{"compound": "non-crystalline In–Ga–Zn oxide with [In]:[Ga]:[Zn] = 4:2:3", "system": "nearest metal to an H on metal at interstitial H (charge -1)", "method": "DFT-r2SCAN", "remark": "such values missed their lab check, which had only other elements; a learned potential made the glass; some sites include a lasting rearrangement of the glass; most sites probably have a lower form", "unsigned ¹¹⁵In QCC (C_Q), avg. of 14 In sites [MHz]": 240, "minimum magnitude of the ¹¹⁵In quadrupolar coupling constant C_Q over 14 In sites [MHz]": 86, "unsigned quadrupolar coupling C_Q of the ¹¹⁵In nucleus, greatest value among 14 sites where the species is In [MHz]": 432, "1σ spread in the magnitude of C_Q(¹¹⁵In) across 14 In sites [MHz]": 101, "size of the quadrupole coupling C_Q of ¹¹⁵In (mean over the 6 sites where it's bonded to 4 O and 1 H) [MHz]": 301, "size of the quadrupole coupling C_Q of ¹¹⁵In (mean over the 8 sites where it's bonded to 5 O and 1 H) [MHz]": 195}
{"compound": "amorphous In-Zn mixed oxide with a molar In-to-Zn ratio of 1:1", "system": "metal with a share of the trapped electrons at an O vacancy holding one H (charge -1; with two electrons trapped on metals)", "method": "DFT-r2SCAN", "remark": "such values missed their lab check, which had only other elements; a learned potential made the glass; most sites may ionize in a larger cell; some sites aren't minima in HSE06; most sites are probably less stable than at charge +1", "unsigned ¹¹⁵In QCC (C_Q), avg. of 8 In sites [MHz]": 263, "minimum magnitude of the ¹¹⁵In quadrupolar coupling constant C_Q over 8 In sites [MHz]": 62, "unsigned quadrupolar coupling C_Q of the ¹¹⁵In nucleus, greatest value among 8 sites where the species is In [MHz]": 520, "1σ spread in the magnitude of C_Q(¹¹⁵In) across 8 In sites [MHz]": 142}
{"compound": "non-crystalline In–Ga–Zn oxide with [In]:[Ga]:[Zn] = 2:1:1", "system": "nearest metal to an H on metal at an O vacancy holding one H (charge -1; with two electrons trapped on metals)", "method": "HSE06 on r²SCAN geometries", "remark": "such values missed their lab check, which had only other elements; a learned potential made the glass; most sites may ionize in a larger cell; some sites include a lasting rearrangement of the glass; most sites are probably less stable than at charge +1", "unsigned ¹¹⁵In QCC (C_Q), avg. of 4 In sites [MHz]": 328, "minimum magnitude of the ¹¹⁵In quadrupolar coupling constant C_Q over 4 In sites [MHz]": 165, "unsigned quadrupolar coupling C_Q of the ¹¹⁵In nucleus, greatest value among 4 sites where the species is In [MHz]": 439, "1σ spread in the magnitude of C_Q(¹¹⁵In) across 4 In sites [MHz]": 126}
{"compound": "InGaZnO4 quenched into the amorphous state at 3 K ps⁻¹", "system": "metal with a share of the trapped electrons at an O vacancy (charge 0)", "method": "DFT-r2SCAN", "remark": "such values missed their lab check, which had only other elements; a learned potential made the glass; some sites may ionize in a larger cell; some sites include a lasting rearrangement of the glass", "unsigned ¹¹⁵In QCC (C_Q), avg. of 18 In sites [MHz]": 259, "minimum magnitude of the ¹¹⁵In quadrupolar coupling constant C_Q over 18 In sites [MHz]": 68, "unsigned quadrupolar coupling C_Q of the ¹¹⁵In nucleus, greatest value among 18 sites where the species is In [MHz]": 471, "1σ spread in the magnitude of C_Q(¹¹⁵In) across 18 In sites [MHz]": 117, "¹¹⁵In C_Q magnitude (mean of the 8 sites with 4 O neighbors) [MHz]": 267, "¹¹⁵In C_Q magnitude (mean of the 8 sites with 5 O neighbors) [MHz]": 205}
{"compound": "non-crystalline In–Ga–Zn oxide with [In]:[Ga]:[Zn] = 1:3:2", "system": "metal with a share of the trapped electrons at an O vacancy holding one H (charge -1; with two electrons trapped on metals)", "method": "HSE06 on r²SCAN geometries", "remark": "such values missed their lab check, which had only other elements; a learned potential made the glass; some sites may ionize in a larger cell; some sites include a lasting rearrangement of the glass; most sites are probably less stable than at charge +1", "unsigned ¹¹⁵In QCC (C_Q), avg. of 10 In sites [MHz]": 359, "minimum magnitude of the ¹¹⁵In quadrupolar coupling constant C_Q over 10 In sites [MHz]": 167, "unsigned quadrupolar coupling C_Q of the ¹¹⁵In nucleus, greatest value among 10 sites where the species is In [MHz]": 547, "1σ spread in the magnitude of C_Q(¹¹⁵In) across 10 In sites [MHz]": 121, "¹¹⁵In C_Q magnitude (mean of the 3 sites with 3 O neighbors) [MHz]": 431, "¹¹⁵In C_Q magnitude (mean of the 7 sites with 4 O neighbors) [MHz]": 328}
{"compound": "amorphous In-Zn mixed oxide with a molar In-to-Zn ratio of 2:1", "system": "metal atom (of those within 4 Å) whose 1s level changes most at interstitial H (charge +1)", "method": "HSE06 on r²SCAN geometries", "remark": "such values missed their lab check, which had only other elements; a learned potential made the glass; some sites include a lasting rearrangement of the glass", "unsigned ¹¹⁵In QCC (C_Q), avg. of 4 In sites [MHz]": 303, "minimum magnitude of the ¹¹⁵In quadrupolar coupling constant C_Q over 4 In sites [MHz]": 220, "unsigned quadrupolar coupling C_Q of the ¹¹⁵In nucleus, greatest value among 4 sites where the species is In [MHz]": 354, "1σ spread in the magnitude of C_Q(¹¹⁵In) across 4 In sites [MHz]": 59}
{"compound": "non-crystalline In–Ga–Zn oxide with [In]:[Ga]:[Zn] = 10:1:1", "system": "nearest metal to an H on metal at interstitial H (charge -1)", "method": "LAK on r²SCAN geometries", "remark": "such values missed their lab check, which had only other elements; a learned potential made the glass; some sites include a lasting rearrangement of the glass; most sites probably have a lower form", "unsigned ¹¹⁵In QCC (C_Q), avg. of 14 In sites [MHz]": 253, "minimum magnitude of the ¹¹⁵In quadrupolar coupling constant C_Q over 14 In sites [MHz]": 178, "unsigned quadrupolar coupling C_Q of the ¹¹⁵In nucleus, greatest value among 14 sites where the species is In [MHz]": 379, "1σ spread in the magnitude of C_Q(¹¹⁵In) across 14 In sites [MHz]": 60, "size of the quadrupole coupling C_Q of ¹¹⁵In (mean over the 4 sites where it's bonded to 4 O and 1 H) [MHz]": 287, "size of the quadrupole coupling C_Q of ¹¹⁵In (mean over the 10 sites where it's bonded to 5 O and 1 H) [MHz]": 240}
{"compound": "amorphous In-Zn mixed oxide with a molar In-to-Zn ratio of 1:3", "system": "metal with a share of the trapped electrons at an O vacancy holding one H (charge -1; with two electrons trapped on metals)", "method": "HSE06 on r²SCAN geometries", "remark": "such values missed their lab check, which had only other elements; a learned potential made the glass; most sites may ionize in a larger cell; some sites include a lasting rearrangement of the glass; most sites are probably less stable than at charge +1", "unsigned ¹¹⁵In QCC (C_Q), avg. of 5 In sites [MHz]": 213, "minimum magnitude of the ¹¹⁵In quadrupolar coupling constant C_Q over 5 In sites [MHz]": 176, "unsigned quadrupolar coupling C_Q of the ¹¹⁵In nucleus, greatest value among 5 sites where the species is In [MHz]": 275, "1σ spread in the magnitude of C_Q(¹¹⁵In) across 5 In sites [MHz]": 40}
{"compound": "non-crystalline In–Ga–Zn oxide with [In]:[Ga]:[Zn] = 3:1:2", "system": "nearest metal to an H on metal at an O vacancy holding two H (charge 0)", "method": "HSE06 on r²SCAN geometries", "remark": "such values missed their lab check, which had only other elements; a learned potential made the glass; some sites include a lasting rearrangement of the glass", "unsigned ¹¹⁵In QCC (C_Q), avg. of 5 In sites [MHz]": 200, "minimum magnitude of the ¹¹⁵In quadrupolar coupling constant C_Q over 5 In sites [MHz]": 111, "unsigned quadrupolar coupling C_Q of the ¹¹⁵In nucleus, greatest value among 5 sites where the species is In [MHz]": 295, "1σ spread in the magnitude of C_Q(¹¹⁵In) across 5 In sites [MHz]": 71}
{"compound": "non-crystalline In–Ga–Zn oxide with [In]:[Ga]:[Zn] = 5:1:3", "system": "metal with a share of the trapped electrons at an O vacancy (charge 0)", "method": "DFT-r2SCAN", "remark": "such values missed their lab check, which had only other elements; a learned potential made the glass; some sites may ionize in a larger cell; some sites aren't minima in HSE06", "¹¹⁵In C_Q magnitude (mean of the 6 sites with 5 O neighbors) [MHz]": 175}
{"compound": "amorphous In-Ga oxide (In:Ga = 1:2)", "system": "metal with a share of the trapped electrons at an O vacancy (charge 0)", "method": "LAK on r²SCAN geometries", "remark": "such values missed their lab check, which had only other elements; a learned potential made the glass; some sites include a lasting rearrangement of the glass", "unsigned ¹¹⁵In QCC (C_Q), avg. of 8 In sites [MHz]": 329, "minimum magnitude of the ¹¹⁵In quadrupolar coupling constant C_Q over 8 In sites [MHz]": 113, "unsigned quadrupolar coupling C_Q of the ¹¹⁵In nucleus, greatest value among 8 sites where the species is In [MHz]": 493, "1σ spread in the magnitude of C_Q(¹¹⁵In) across 8 In sites [MHz]": 124, "¹¹⁵In C_Q magnitude (mean of the 3 sites with 3 O neighbors) [MHz]": 406, "¹¹⁵In C_Q magnitude (mean of the 4 sites with 4 O neighbors) [MHz]": 285}
{"compound": "non-crystalline In–Ga–Zn oxide with [In]:[Ga]:[Zn] = 2:1:2", "system": "nearest metal to an H on metal at interstitial H (charge -1)", "method": "HSE06 on r²SCAN geometries", "remark": "such values missed their lab check, which had only other elements; a learned potential made the glass; some sites aren't minima in HSE06; some sites include a lasting rearrangement of the glass; most sites probably have a lower form", "unsigned ¹¹⁵In QCC (C_Q), avg. of 4 In sites [MHz]": 208, "minimum magnitude of the ¹¹⁵In quadrupolar coupling constant C_Q over 4 In sites [MHz]": 124, "unsigned quadrupolar coupling C_Q of the ¹¹⁵In nucleus, greatest value among 4 sites where the species is In [MHz]": 350, "1σ spread in the magnitude of C_Q(¹¹⁵In) across 4 In sites [MHz]": 99}
{"compound": "non-crystalline In–Ga–Zn oxide with [In]:[Ga]:[Zn] = 3:1:1", "system": "metal atom (of those within 4 Å) whose 1s level changes most at interstitial H (charge +1)", "method": "DFT-r2SCAN", "remark": "such values missed their lab check, which had only other elements; a learned potential made the glass; some sites include a lasting rearrangement of the glass", "unsigned ¹¹⁵In QCC (C_Q), avg. of 11 In sites [MHz]": 236, "minimum magnitude of the ¹¹⁵In quadrupolar coupling constant C_Q over 11 In sites [MHz]": 151, "unsigned quadrupolar coupling C_Q of the ¹¹⁵In nucleus, greatest value among 11 sites where the species is In [MHz]": 314, "1σ spread in the magnitude of C_Q(¹¹⁵In) across 11 In sites [MHz]": 64, "¹¹⁵In C_Q magnitude (mean of the 4 sites with 5 O neighbors) [MHz]": 240, "¹¹⁵In C_Q magnitude (mean of the 6 sites with 6 O neighbors) [MHz]": 224}